| crystal | system | method | remark | result |
|---|---|---|---|---|
| PbZr0.5Ti0.5O3(001) thin-film capacitor (polar tetragonal P4mm phase) with Ir-terminated IrAl(001) electrodes at zero bias (short circuit) | 16 cation planes thick, ending in (Zr,Ti)O2 below and PbO above, ordered alloy, CsCl-type IrAl strained to fit the film, abrupt single-domain model, polarized away from the top interface | r2SCAN+rVV10 | the same calculation in HSE06 missed its lab check; the electrode is strained by up to 5.7%; carriers spilled into the film in r2SCAN+rVV10, so barriers and fields reflect a pinned band edge, not the interface | n-type Schottky barrier with polarisation pointing away from the interface 1.28 eV; n-type SBH (polarization into the interface) -0.21 eV; Φp (P pointing away from the interface) 1.54 eV; p-type SBH (polarization into the interface) 3.03 eV |
| shorted Hf0.5Zr0.5O2 FeCAP (Pca21 phase, (001) orientation) with TiN(110) on both sides | NaCl-type TiN strained onto a cation-ordered film of 8 cation planes, sharp-interface monodomain model, polarization relative to the cubic CaF₂-type structure | HSE06 band edges on the r2SCAN+rVV10 line-up | this method missed its lab check | n-type SBH (polarization into the interface) 1.00 eV |
| (0001)-oriented wurtzite AlN between short-circuited titanium-terminated TiN(111) electrodes | 8 cation planes thick, rock-salt TiN strained to fit the film, abrupt single-domain model, with 1/3 N added for each outermost cation at its top interface, polarized away from the top interface | r2SCAN+rVV10 | the same calculation in HSE06 missed its lab check | n-type Schottky barrier with polarisation pointing away from the interface 2.97 eV; n-type SBH (polarization into the interface) 2.50 eV; Φp (P pointing away from the interface) 1.94 eV; p-type SBH (polarization into the interface) 2.41 eV |
| Mo(110)/wz-Ga0.67Sc0.33N(0001)/Mo(110) heterostructure under short-circuit conditions | 8 layers of cations, ordered alloy, minority-cation zigzag chains, bcc Mo electrode at the film's in-plane lattice constant, monodomain | r2SCAN+rVV10 | the same calculation in HSE06 missed its lab check; the electrode is strained by up to 5.2%; an interface reacted | n-type Schottky barrier with polarisation pointing away from the interface 1.30 eV; n-type SBH (polarization into the interface) 1.43 eV; Φp (P pointing away from the interface) 2.16 eV; p-type SBH (polarization into the interface) 2.03 eV |
| shorted FeCAP made of (111)-oriented Pca21 HfO2 and Ru(0001) electrodes | 8 cation layers, hexagonal close-packed Ru strained into lattice match with the film, sharp-interface monodomain model, P relative to Fm-3m fluorite | r2SCAN+rVV10 | the same calculation in HSE06 missed its lab check | n-type Schottky barrier with polarisation pointing away from the interface 2.10 eV; n-type SBH (polarization into the interface) 2.34 eV; Φp (P pointing away from the interface) 2.85 eV; p-type SBH (polarization into the interface) 2.61 eV |
| shorted FeCAP made of (001)-oriented Pca21 HfO2 and Mo(110) electrodes | 8 cation planes thick, bcc Mo strained to fit the film, abrupt single-domain model, polarization counted from cubic fluorite, with 1/2 O added for each outermost cation at its top interface, polarized away from the top interface | r2SCAN+rVV10 | the same calculation in HSE06 missed its lab check | n-type Schottky barrier with polarisation pointing away from the interface 1.77 eV; n-type SBH (polarization into the interface) 2.39 eV; Φp (P pointing away from the interface) 3.23 eV; p-type SBH (polarization into the interface) 2.61 eV |
| a shorted capacitor of polar (Pca21) ZrO2 (001) between Pd(111) electrodes | 8 cation planes thick, fcc Pd strained to fit the film, abrupt single-domain model, polarization counted from cubic fluorite | TASK on r2SCAN+rVV10 geometries | the same calculation in HSE06 missed its lab check; the electrode is strained by up to 5.9% | n-type Schottky barrier with polarisation pointing away from the interface 2.55 eV; n-type SBH (polarization into the interface) 3.25 eV; Φp (P pointing away from the interface) 2.56 eV; p-type SBH (polarization into the interface) 1.85 eV |
| a shorted capacitor of polar (Pca21) Hf0.5Zr0.5O2 (001) between Ta-ended TaN(111) electrodes | 8 cation planes thick, ordered alloy, rock-salt TaN strained to fit the film, abrupt single-domain model, polarization counted from cubic fluorite, with 1 O removed for each outermost cation at its top interface, polarized toward the top interface | spin-polarized r2SCAN+rVV10 on geometries relaxed without spin | the same calculation in HSE06 missed its lab check; an electrode reconstructed | n-type Schottky barrier with polarisation pointing away from the interface 0.91 eV; n-type SBH (polarization into the interface) 0.48 eV; Φp (P pointing away from the interface) 3.68 eV; p-type SBH (polarization into the interface) 4.11 eV |